Q: What does HSE06 ΔSCF on r2SCAN geometries give for B on As's site in zinc-blende GaAs [F-43m] (charge -2, atom: As with 4 Ga at 2.45 to 2.53 Å, 3.9 Å from the defect) (remark: such values missed their lab check; one k-point can split like atoms by about 0.3 eV)?
A: The As 3d core-electron binding energy shift (ΔCEBE) relative to the pristine lattice is -0.57 eV.

Task: estimate the PBEsol ΔSCF on r2SCAN geometries result for As on Si's site next to B on Si's site in α-quartz SiO2 [P3221] (charge 0, atom: As with 4 O at 1.64 to 1.71 Å, part of the defect) (remark: such values missed their lab check).
Answer: As 3d core-level binding energy shift relative to substitutional As on the Si site in charge state +1 -1.49 eV

Q: What does HSE06 ΔSCF give for an As atom (bonded to 1 H at 1.52 Å, 1 Ga at 2.49 Å, 1 Al at 2.57 Å and 1 In at 2.79 Å; 1.0 Å into the In0.5Ga0.5As from the interface) in a stack of Al₂O₃-covered, arsenic-terminated In₀.₅Ga₀.₅As(001) (remark: atoms' shifts narrowly missed their lab check; one small model of the interface; the alloy is an ordered stand-in)?
A: The core-level shift (CLS) of As 3d from its mean binding energy at interior sites of the In₀.₅Ga₀.₅As is 0.81 eV.

Q: What does HSE06 ΔSCF give for the mean line of the regular As atoms inside the In0.5Al0.5As in a stack of pseudomorphic In₀.₅Al₀.₅As/In₀.₅Ga₀.₅As(001) (remark: one small model of the interface; the alloy is an ordered stand-in; includes this model's interface dipole)?
A: The core-level shift (CLS) of As 3d from its mean binding energy at interior sites of the In₀.₅Ga₀.₅As is -0.04 eV.

Task: estimate the r2SCAN ΔSCF result for As on Si's site next to S on Si's site in diamond cubic Si [Fd-3m] (charge +1, atom: As with 3 Si at 2.37 Å, part of the defect) (remark: such values missed their lab check; one k-point can split like atoms by about 0.3 eV).
Answer: As 3d core-level binding energy shift relative to substitutional As on the Si site in charge state +1 -1.16 eV, initial-state contribution to the As 3d core-level shift relative to substitutional As on the Si site in charge state +1 -1.21 eV and core-hole screening contribution to the As 3d binding-energy shift with respect to substitutional As_Si with charge +1 0.05 eV

Q: What does PBEsol ΔSCF on r2SCAN geometries give for substitutional germanium on the boron site (GeB) in cubic boron monoarsenide [No. 216] (charge +1, atom: As with 3 B at 2.05 Å and 1 Ge at 2.32 Å, 2.3 Å from the defect) (remark: such values missed their lab check)?
A: The As 3d core-electron binding energy shift (ΔCEBE) relative to the pristine lattice is 0.58 eV.